First-principles data

Rb2(NH2)Cl (space group Pmc21) / r2SCAN+rVV10 / calculated direct gap Eg^dir 2.74 eV
Fe1 Hf2 Nb1 (space group Imm2, no. 44) / DFT-r2SCAN / V/N 18.5 Å^3/atom
F17 Lu3 Sr4 (space group R-3, no. 148) / DFT-HSE06 / calculated bandgap energy 8.65 eV
Bi1 In2 V9 (space group P-3c1, no. 165) / DFT-r2SCAN / magnetic moment per atom 0.00 Bohr magnetons per atom